{"compound": "HfBi4", "space_group": "#124", "method": "r2SCAN+rVV10", "real part of the relative permittivity at 633 nm": -4.3, "optical dielectric constant (imaginary part, 633 nm)": 26}
{"compound": "Sc2HfZr", "space_group": "R3m", "method": "r2SCAN", "real part of the relative permittivity at 633 nm": -3.9, "optical dielectric constant (imaginary part, 633 nm)": 18}
{"compound": "La2Te", "space_group": "#63", "method": "r2SCAN+rVV10", "real part of the relative permittivity at 633 nm": -5.0, "optical dielectric constant (imaginary part, 633 nm)": 12}
{"compound": "Ni2PdS4", "space_group": "#227", "method": "r2SCAN", "real part of the relative permittivity at 633 nm": -5.9, "optical dielectric constant (imaginary part, 633 nm)": 19}